Computed values

Compound	Functional	TS Ta···O distance (bond cleavage) [Å]	Imaginary frequency of the transition state (magnitude, rigid slab) [cm⁻¹]	q$_{Bader}$(ads) at the TS [e]	ΔZPE‡ (forward) [eV]
reaction Ta(CH3O)N* → TaN* + CH3O* on N-terminated ε-TaN(10-11)	rev-vdW-DF2	2.83	89	-0.26	-0.01